DFT results

| Compound | Symmetry | System | Theory | Remark | Result |
|---|---|---|---|---|---|
| AlAgTi | P6_3/mmc | - | SG4 | without LO-TO splitting | top zone-centre optical mode 314 cm⁻¹ |
| Pt3Ni | P4/nmm | - | DFT-PBEsol | - | net magnetic moment μ 0.20 μB/atom |
| ordered Ga0.2Al0.8As | I-4m2 | - | hybrid DFT (HSE06) | - | speed of sound (shear waves, polycrystal) 3.367 km s⁻¹; θ_D^el 392.1 K |
| SnAu6Ti | C2/m | - | DFT (r2SCAN) | - | shortest bond length from Au to its first coordination sphere 2.841 angstrom; maximum first-shell Au–neighbour separation r_max 3.135 angstrom |
| Ge6H12N3OP | R3m | - | r²SCAN+D3(BJ) | - | formation energy per atom -0.02 eV/atom |
| Cd2Ge3O8 | C2/m | uniaxial [100] strain of +2.4% | DFT (r2SCAN) | - | volume per atom 11.6 Å³ per atom |
| ytterbium(II) iodide (YbI2) | Pnnm | - | hybrid DFT (HSE06) | - | volume per atom 41.2 Å³ per atom |
| ScMgNO | Pbcm | - | SevenNet-0 (machine-learned potential) | - | bulk modulus B_0 131 GPa |